{"formula": "Pt2Ni3Rh3Ag", "sg": "Cm", "xc": "MS-B86bl", "remark": "doubtful: it includes the strain energy of another functional's geometry", "ΔE_mix vs. Fmm2 AgRh3Pt5 and Fmm2 AgRh3Ni5 [meV atom⁻¹]": -24.57}
{"formula": "ordered SrMg2Sn0.5Ge1.5", "sg": "P-4m2", "case": "neutral V_Mg center (site 3 of 3), vs. pure elements, 30 atoms/cell", "xc": "HSE06", "remark": "doubtful: it includes the strain energy of another functional's geometry", "defect formation enthalpy ΔHf [eV]": 0.67}
{"formula": "PtFe2Mn(100) surface", "sg": "I4/mmm", "case": "7.2 Å slab", "xc": "PBEsol", "remark": "not the ground state", "workfunction [eV]": 4.42}
{"formula": "Hf2AgCuK2S6", "sg": "Amm2", "xc": "HSE06", "calculated band gap [eV]": 1.79}
{"formula": "BaGeP2", "sg": "I-42d", "xc": "SOGGA11", "stiffness matrix element C44 [GPa]": 19.43, "polycrystalline Poisson's ratio ν (Hill average)": 0.281, "polycrystalline longitudinal elastic wave velocity vl [km/s]": 4.109, "polycrystalline transverse sound velocity [km/s]": 2.267, "Debye temperature from elastic constants [K]": 255.0}
{"formula": "NbP2(110) surface", "sg": "C2/m", "case": "9.0 Å slab", "xc": "HSE06", "workfunction [eV]": 5.20}
{"formula": "Ni2B(001) surface", "sg": "Pnma", "case": "6.2 Å slab", "xc": "r2SCAN", "mean nearest-neighbor separation [Å]": 2.012, "film thickness measured between the outermost atomic centers [Å]": 4.990, "minimum atomic pair distance r_min [Å]": 1.992}
{"formula": "CdS", "sg": "P42/mnm", "case": "(001) surface, 10.4 Å film", "xc": "BEEF-vdW", "remark": "doubtful: it includes the strain energy of another functional's geometry", "surface energy per unit area [J/m2]": 0.45}
{"formula": "SnCd2Ag2Au4", "sg": "C2/m", "xc": "LDA", "remark": "doubtful: it includes the strain energy of another functional's geometry", "formation energy from the elements [eV per atom]": -0.06}
{"formula": "Cu5Al4", "sg": "I4/mmm", "case": "Pd substituting for Cu (next to 4 Al and 8 Cu), 1 in 15", "xc": "optB88-vdW", "remark": "doubtful: it includes the strain energy of another functional's geometry", "substitutional energy [eV]": -1.30}
{"formula": "GeSb2Te4(10-11) surface", "sg": "R-3m", "case": "7.3 Å slab", "xc": "PBEsol", "workfunction [eV]": 4.56}
{"formula": "Ni4AgIn", "sg": "F-43m", "case": "Pd substituting for Ag, 1 in 4", "xc": "HSE06", "remark": "not the ground state; doubtful", "electronic density of states near the Fermi level (within about 0.4 eV) [states/eV per atom]": 0.623}
{"formula": "Y2Ni4Ga3Si", "sg": "P-4m2", "case": "neutral Ga vacancy (5-fold site), 30-atom cell", "xc": "HSE06", "electronic density of states near the Fermi level (within about 0.4 eV) [states/eV per atom]": 0.470}
{"formula": "NiVLaP2", "sg": "I-4m2", "xc": "PBEsol", "polycrystalline transverse sound velocity [km/s]": 2.884, "Debye temperature from elastic constants [K]": 375.8}
{"formula": "ordered Mg0.5Hg0.5I(11-20) surface", "sg": "R-3m", "case": "8.2 Å slab", "xc": "PBEsol", "remark": "doubtful: the cells may differ in a second way, such as a distortion that only some of them made, so their differences needn't come from the stated change", "surface energy per unit area [J/m2]": 0.11}
{"formula": "Mo3W2Nb2", "sg": "C2/m", "xc": "r2SCAN", "electronic density of states near the Fermi level (within about 0.2 eV) [states/eV per atom]": 0.467}
{"formula": "ordered Sn0.4Si0.2Ge0.4", "sg": "C2/m", "xc": "HSE06", "remark": "doubtful: it includes the strain energy of another functional's geometry", "formation energy from the elements [eV per atom]": 0.32}
{"formula": "ordered Hg0.5Mg0.5Se", "sg": "I-42d", "xc": "PET-OMat-S (machine-learned potential)", "V/N [Å^3/atom]": 28.8}
{"formula": "SnAu3Sc4(10-10) surface", "sg": "R-3m", "case": "6.9 Å slab", "xc": "PBEsol", "surface energy per unit area [J/m2]": 1.30}
{"formula": "Ag8Pd3(100) surface", "sg": "C2/m", "case": "8.6 Å slab", "xc": "LDA", "remark": "doubtful: it includes the strain energy of another functional's geometry", "surface energy per unit area [J/m2]": 1.54}
{"formula": "ZnRh2Mo(110) surface", "sg": "P4/mmm", "case": "7.9 Å slab", "xc": "PET-OMAD-S (machine-learned potential)", "surface energy per unit area [J/m2]": 2.39}
{"formula": "orthorhombic BaSi2", "case": "substitutional vanadium on the silicon site (site 2 of 3), 1 out of 16", "xc": "AM05", "net μ_spin per cell [μ_B]": 3, "maximum spin magnetic moment on a single atom [μ_B]": 2.285}
{"formula": "wolframite-type ScTaO4", "sg": "P2/c", "case": "Mo substituting for Ta, 1 in 4", "xc": "HSE06", "calculated largest energy gap near the Fermi level [eV]": 2.239, "calculated gap between the highest occupied and lowest unoccupied levels [eV]": 1.891, "net μ_spin per cell [μ_B]": 1, "maximum spin magnetic moment on a single atom [μ_B]": 0.826}
{"formula": "CoCrTi2", "sg": "P4/mmm", "xc": "MACE-MPA-0 (machine-learned potential)", "lowest zone-center optical phonon frequency (negative if imaginary) [cm-1]": 144.6}
{"formula": "Pt3RhSb8", "sg": "R-3", "xc": "r2SCAN", "a [Å]": 9.181, "unit cell dimension c [Å]": 11.21, "density [g/cm^3]": 10.12, "mean nearest-neighbor separation [Å]": 2.666, "minimum atomic pair distance r_min [Å]": 2.647}
{"formula": "La2OS2", "sg": "Cmc21", "xc": "HSE06", "V/N [Å^3/atom]": 23.0}
{"formula": "chalcopyrite ZnSiAs2", "sg": "I-42d", "case": "Hf_Zn center, 25% Hf doping", "xc": "LDA", "net μ_spin per cell [μ_B]": 0.000, "maximum spin magnetic moment on a single atom [μ_B]": 0.000}
{"formula": "Ta2CuAl5", "sg": "P4/mmm", "case": "Au substituting for Cu, 1 in 4", "xc": "r2SCAN+rVV10", "electronic density of states near the Fermi level (within about 0.4 eV) [states/eV per atom]": 0.510}
{"formula": "Pt2PuSi2", "sg": "P4/nmm", "xc": "LDA", "remark": "not the ground state", "net spin moment [μB per atom]": 1.06}
{"formula": "AlWTi2", "sg": "P4/mmm", "xc": "HSE06", "calculated band gap [eV]": 0.00}
{"formula": "orthorhombic TaLaO4", "case": "C_O center (site 1 of 4), 12.5% C doping", "xc": "LDA", "remark": "doubtful", "calculated largest energy gap near the Fermi level [eV]": 0.823}
{"formula": "Al2CuPd6", "sg": "Fmmm", "xc": "PBEsol", "formation energy from the elements [eV per atom]": -0.61}